First-principles data

| Formula | Space group | System | Theory | Remark | Result |
|---|---|---|---|---|---|
| tetragonal CaGa₂Al₂ | I4/mmm, tetragonal | r2SCAN-relaxed structure | hybrid DFT (HSE06) | - | ρ₀λ product along a (constant mean free path approximation) 15.2 ×10⁻¹⁶ Ω m²; product of bulk resistivity and electron mean free path for current along c, with constant mean free path 32.6 ×10⁻¹⁶ Ω m²; ρλ product (constant mean free path, from the direction-averaged conductivity) 18.5 ×10⁻¹⁶ Ω m² |
| LaNi2Sn2 | I4/mmm | r2SCAN structure | hybrid DFT (HSE06) | - | ρ₀λ product along a (constant mean free path approximation) 14.4 ×10⁻¹⁶ Ω m²; product of bulk resistivity and electron mean free path for current along c, with constant mean free path 10.1 ×10⁻¹⁶ Ω m²; ρλ product (constant mean free path, from the direction-averaged conductivity) 12.6 ×10⁻¹⁶ Ω m² |
| tetragonal Pd₈In₂Se | P4/mmm, tetragonal | r2SCAN-relaxed structure | LAK | - | ρ₀λ product along a (constant mean free path approximation) 21.4 ×10⁻¹⁶ Ω m²; product of bulk resistivity and electron mean free path for current along c, with constant mean free path 36.0 ×10⁻¹⁶ Ω m²; ρλ product (constant mean free path, from the direction-averaged conductivity) 24.7 ×10⁻¹⁶ Ω m² |
| L12 Zr₃Al | - | - | r²SCAN + SOC | not checked against measurements | ρ₀λ product (constant mean free path approximation) 14.6 ×10⁻¹⁶ Ω m² |
| LuNi4B | P6/mmm | - | LAK | not checked against measurements | ρ₀λ product along a (constant mean free path approximation) 22.4 ×10⁻¹⁶ Ω m²; product of bulk resistivity and electron mean free path for current along c, with constant mean free path 8.93 ×10⁻¹⁶ Ω m²; (ρ₀λ)_avg, average over transport directions, constant mean free path 14.9 ×10⁻¹⁶ Ω m² |
| L12 NbZn3 | Pm-3m | r2SCAN structure | DFT (r2SCAN) | - | ρ₀λ product (constant mean free path approximation) 15.0 ×10⁻¹⁶ Ω m² |
| orthorhombic LuPtAl | Pnma, orthorhombic | at the r2SCAN equilibrium geometry, lattice constants ordered b < a < c | DFT (r2SCAN) | - | ρ₀λ product along a (constant mean free path approximation) 16.3 ×10⁻¹⁶ Ω m²; ρλ along the b axis at constant λ 15.9 ×10⁻¹⁶ Ω m²; product of bulk resistivity and electron mean free path for current along c, with constant mean free path 25.2 ×10⁻¹⁶ Ω m²; ρλ product (constant mean free path, from the direction-averaged conductivity) 18.3 ×10⁻¹⁶ Ω m² |
| hexagonal Y₂Ni₁₂P₇ | P6̄, hexagonal | r2SCAN-relaxed structure | LAK | - | ρ₀λ product along a (constant mean free path approximation) 57.4 ×10⁻¹⁶ Ω m²; product of bulk resistivity and electron mean free path for current along c, with constant mean free path 13.7 ×10⁻¹⁶ Ω m²; ρλ product (constant mean free path, from the direction-averaged conductivity) 27.8 ×10⁻¹⁶ Ω m² |
| MgZn2-type YRe₂ | - | r2SCAN-relaxed structure | r²SCAN + SOC | - | ρ₀λ product along a (constant mean free path approximation) 16.0 ×10⁻¹⁶ Ω m²; product of bulk resistivity and electron mean free path for current along c, with constant mean free path 13.3 ×10⁻¹⁶ Ω m²; ρλ product (constant mean free path, from the direction-averaged conductivity) 15.0 ×10⁻¹⁶ Ω m² |
| A15 V₃As | Pm3̄n, cubic | r2SCAN-relaxed structure | r²SCAN + SOC | - | ρ₀λ product (constant mean free path approximation) 24.6 ×10⁻¹⁶ Ω m² |
| LuGe2 | Cmcm | - | hybrid DFT (HSE06) | not checked against measurements | ρ₀λ product along a (constant mean free path approximation) 12.2 ×10⁻¹⁶ Ω m²; ρλ along the b axis at constant λ 22.8 ×10⁻¹⁶ Ω m²; product of bulk resistivity and electron mean free path for current along c, with constant mean free path 9.42 ×10⁻¹⁶ Ω m²; (ρ₀λ)_avg, average over transport directions, constant mean free path 12.9 ×10⁻¹⁶ Ω m² |
| tetragonal Os₂Al₃ | I4/mmm, tetragonal | - | r²SCAN + SOC | not checked against measurements | ρ₀λ product along a (constant mean free path approximation) 12.2 ×10⁻¹⁶ Ω m²; product of bulk resistivity and electron mean free path for current along c, with constant mean free path 48.6 ×10⁻¹⁶ Ω m²; (ρ₀λ)_avg, average over transport directions, constant mean free path 16.3 ×10⁻¹⁶ Ω m² |
| gamma-CuTi-type ZrAg | - | r2SCAN-relaxed structure | DFT (PBEsol) | - | ρ₀λ product along a (constant mean free path approximation) 11.9 ×10⁻¹⁶ Ω m²; product of bulk resistivity and electron mean free path for current along c, with constant mean free path 15.9 ×10⁻¹⁶ Ω m²; ρλ product (constant mean free path, from the direction-averaged conductivity) 13.0 ×10⁻¹⁶ Ω m² |
| C54 TiGe₂ | Fddd, orthorhombic | structure optimized with r2SCAN, axes chosen so that c > b > a | LAK | - | ρ₀λ product along a (constant mean free path approximation) 12.6 ×10⁻¹⁶ Ω m²; ρλ along the b axis at constant λ 14.6 ×10⁻¹⁶ Ω m²; product of bulk resistivity and electron mean free path for current along c, with constant mean free path 15.4 ×10⁻¹⁶ Ω m²; ρλ product (constant mean free path, from the direction-averaged conductivity) 14.1 ×10⁻¹⁶ Ω m² |
| Pt5AgSi | P4/mmm | r2SCAN structure | LAK | - | ρ₀λ product along a (constant mean free path approximation) 8.80 ×10⁻¹⁶ Ω m²; product of bulk resistivity and electron mean free path for current along c, with constant mean free path 7.95 ×10⁻¹⁶ Ω m²; ρλ product (constant mean free path, from the direction-averaged conductivity) 8.50 ×10⁻¹⁶ Ω m² |
| cubic Sc₄Ir₇Ge₆ | Im3̄m, cubic | r2SCAN-relaxed structure | hybrid DFT (HSE06) | - | ρ₀λ product (constant mean free path approximation) 25.9 ×10⁻¹⁶ Ω m² |
| δ′-Ti₂N | - | r2SCAN-relaxed structure | DFT (PBEsol) | - | ρ₀λ product along a (constant mean free path approximation) 16.1 ×10⁻¹⁶ Ω m²; product of bulk resistivity and electron mean free path for current along c, with constant mean free path 25.6 ×10⁻¹⁶ Ω m²; ρλ product (constant mean free path, from the direction-averaged conductivity) 18.4 ×10⁻¹⁶ Ω m² |
| Zr2Ni2Sn | P42/mnm | r2SCAN structure | LAK | - | ρ₀λ product along a (constant mean free path approximation) 32.1 ×10⁻¹⁶ Ω m²; product of bulk resistivity and electron mean free path for current along c, with constant mean free path 19.0 ×10⁻¹⁶ Ω m²; ρλ product (constant mean free path, from the direction-averaged conductivity) 26.1 ×10⁻¹⁶ Ω m² |
| CaAu2Si2 | I4/mmm | r2SCAN structure | hybrid DFT (HSE06) | - | ρ₀λ product along a (constant mean free path approximation) 16.3 ×10⁻¹⁶ Ω m²; product of bulk resistivity and electron mean free path for current along c, with constant mean free path 13.1 ×10⁻¹⁶ Ω m²; ρλ product (constant mean free path, from the direction-averaged conductivity) 15.0 ×10⁻¹⁶ Ω m² |
| rutile IrO₂ | - | r2SCAN-relaxed structure | DFT (r2SCAN) | - | ρ₀λ product along a (constant mean free path approximation) 10.7 ×10⁻¹⁶ Ω m²; product of bulk resistivity and electron mean free path for current along c, with constant mean free path 15.8 ×10⁻¹⁶ Ω m²; ρλ product (constant mean free path, from the direction-averaged conductivity) 12.0 ×10⁻¹⁶ Ω m² |
| Pt5Al3 | Pbam | r2SCAN structure, axes c < a < b | r²SCAN + SOC | - | ρ₀λ product along a (constant mean free path approximation) 27.3 ×10⁻¹⁶ Ω m²; ρλ along the b axis at constant λ 16.0 ×10⁻¹⁶ Ω m²; product of bulk resistivity and electron mean free path for current along c, with constant mean free path 22.4 ×10⁻¹⁶ Ω m²; ρλ product (constant mean free path, from the direction-averaged conductivity) 20.9 ×10⁻¹⁶ Ω m² |
| L12 YIn₃ | - | r2SCAN-relaxed structure | hybrid DFT (HSE06) | - | ρ₀λ product (constant mean free path approximation) 11.2 ×10⁻¹⁶ Ω m² |
| orthorhombic CaAuGa | Pnma, orthorhombic | at the r2SCAN equilibrium geometry, lattice constants ordered b < a < c | LAK | - | ρ₀λ product along a (constant mean free path approximation) 30.1 ×10⁻¹⁶ Ω m²; ρλ along the b axis at constant λ 16.2 ×10⁻¹⁶ Ω m²; product of bulk resistivity and electron mean free path for current along c, with constant mean free path 15.7 ×10⁻¹⁶ Ω m²; ρλ product (constant mean free path, from the direction-averaged conductivity) 18.9 ×10⁻¹⁶ Ω m² |
| tetragonal KAu₄Sn₂ | I4̄c2, tetragonal | r2SCAN-relaxed structure | r²SCAN + SOC | - | ρ₀λ product along a (constant mean free path approximation) 23.4 ×10⁻¹⁶ Ω m²; product of bulk resistivity and electron mean free path for current along c, with constant mean free path 13.9 ×10⁻¹⁶ Ω m²; ρλ product (constant mean free path, from the direction-averaged conductivity) 19.1 ×10⁻¹⁶ Ω m² |